First-principles data

[r2SCAN shifted to the HSE06 gap] Y₂GaSbO₇ in Imma: direct absorption onset at α = 1 μm⁻¹ = 4.78 eV, computed blueshift of the absorption onset from the bandgap = 0.43 eV, direct absorption onset at α = 10 μm⁻¹ = 5.59 eV, direct absorption coefficient at 589 nm = 0.00 per μm, ideal solar cell efficiency η (thickness L = 0.5 μm, direct absorption) = 0.0 %
[r2SCAN+U+rVV10] Mn₅GeBr₁₂ in C2/m: enthalpy of formation = -1.14 eV atom⁻¹
[r2SCAN+U+rVV10] RbCr₂F₁₂ in P1: average volume of rubidium atoms by Bader partitioning = 23.5 Å³, average volume of chromium atoms by Bader partitioning = 5.5 Å³, average volume of fluorine atoms by Bader partitioning = 13.7 Å³
[r²SCAN] K6SnF12 in R-3: potassium 3p occupation number per atom = 6.0, occupied K 3p band center relative to the Fermi level = -10.47 eV, tin 5s occupation number per atom = 0.5, occupied Sn 5s band center relative to the Fermi level = -6.92 eV, tin 5p occupation number per atom = 0.7, occupied Sn 5p band center relative to the Fermi level = -4.68 eV